Computed values

1. SiO2 (silicon(IV) oxide) in I-4, tetragonal: HSE06@PBE calculated electronic band gap 7.4 eV; vs experimental value: SiO2 (phase not stated): band gap = 9.0 eV (300 K)
2. BeSnAs2 (beryllium tin arsenide) in R3m, rhombohedral, point defect Sb_{Sn}, 1 out of 7: PET-MAD-S 1.6 (machine-learned potential) substitution energy 0.9 eV
3. In2Ga2SeS3, sheet: PBEsol (remark: doubtful) harmonic average of the effective mass of holes over crystal directions 0.321 mₑ
4. NaCrS2 (sodium thiochromite) in R-3m, rhombohedral, point defect P_{S}, -3% (0001) epitaxial strain, dopant fraction 1/14: PET-OMat-S (machine-learned potential) substitution energy 1.8 eV
5. ordered Sn0.375Si0.125Ge0.5 in P3m1, trigonal, point defect Sb_{Si}, 1 out of 4: PBE (remark: doubtful: it includes the strain energy of another functional's geometry) substitution energy -0.1 eV
6. ordered Zr0.2Ti0.8N in R-3m, rhombohedral, point defect B_{N} (site 1 of 3), dopant: B, 20%: PBEsol average DOS within approximately ±0.4 eV of the Fermi level 0.373 states/eV per atom
7. ordered Ge0.5Si2.5N4 in I-4, tetragonal, point defect Al_{Si} (site 2 of 2), dopant: Al, 10%: r2SCAN net spin magnetization integrated over the cell 1 Bohr magnetons, maximum site-projected spin moment 0.066 Bohr magnetons
8. delta-H4NBr, (110) face, 5.6 Å slab: r2SCAN surface energy per unit area 0.2 J/m²
9. ordered Hf0.75Zr0.25O2 in Amm2, orthorhombic, point defect Zr_{i}^{0}, 24-atom cell, chemical potentials of the pure elements: r2SCAN (remark: doubtful: it includes the strain energy of another functional's geometry) formation energy E_f 4.0 eV
10. ordered Sc0.8In0.2N in R-3m, rhombohedral: PBE calculated largest eigenvalue gap in the neighborhood of the Fermi level 0.463 eV, calculated ε(lowest unoccupied) − ε(highest occupied) 0.463 eV
11. D022 tantalum trialuminide in I4/mmm, tetragonal, (100) face, 7.7 Å slab: PBE average nearest-neighbor distance 2.715 Å, film thickness measured between the outermost atomic centers 5.892 Å, min. internuclear distance 2.680 Å
12. ordered HfTe0.5Se1.5 in P-3m1, trigonal, nanosheet, 1-layer-thick film: PBE+D3(BJ) work function Φ 5.0 eV
13. Al3P2As in Imm2, orthorhombic, (010) face, 5.9 Å slab: TPSS electron affinity (EA) 5.2 eV
14. ScAlO3 (scandium orthoaluminate) in R3c, rhombohedral, point defect Pb_{Al}, dopant: Pb, 12.5%: PBEsol net spin magnetization integrated over the cell 1 Bohr magnetons, maximum site-projected spin moment 0.238 Bohr magnetons
15. hexagonal diamond elemental silicon, (11-20) face, 11.4 Å slab, dangling bonds saturated with H: PBE E_vac − E_VBM 4.6 eV
16. In2GaAlN4 (indium gallium aluminum nitride) in I-4, tetragonal, point defect Cd_{Ga}, 1 out of 4: PBE+D3(BJ) (remark: doubtful) calculated largest eigenvalue gap in the neighborhood of the Fermi level 0.559 eV
17. LiScNCl in R3m, rhombohedral: PET-MAD-S 1.6 (machine-learned potential) bulk modulus K 75 GPa
18. RuIrGaAl in P4mm, (110) surface, 6.3 Å film: PBE average DOS within approximately ±0.2 eV of the Fermi level 0.897 states/eV per atom
19. GeSc2Se2Te2 in Imm2, orthorhombic, point defect As_{Se} (4-fold site), dopant: As, 10%: r2SCAN calculated largest eigenvalue gap in the neighborhood of the Fermi level 0.430 eV, calculated ε(lowest unoccupied) − ε(highest occupied) 0.000 eV
20. rutile hafnium dioxide, (100) face, 12.0 Å slab: TPSS electron affinity (EA) 3.4 eV; vs experimental value: HfO2 (phase not stated): electron affinity = 2.7 eV
21. ordered Al0.25In0.75 in Pm-3m, cubic: TPSS average DOS within approximately ±0.4 eV of the Fermi level 0.471 states/eV per atom
22. SiSSe in P3m1, trigonal, nanosheet, 2L: PBE+D3(BJ) (remark: doubtful) electron affinity (EA) 4.9 eV
23. Ga3Al3As2N4 in Cm: PBEsol enthalpy of mixing ΔH_mix from the P3m1 end members GaAlN2 and GaAlAs2 157.5 meV/atom
24. GaSe (gallium monoselenide), point defect Sn_{Ga} in a sheet, 1 out of 18: PBE cell parameter a 3.860 Å, thickness between the outermost atoms 5.007 Å, average nearest-neighbor distance at the 4-coordinate dopant site 2.716 Å, per-atom area change ΔA/A0 1.856 %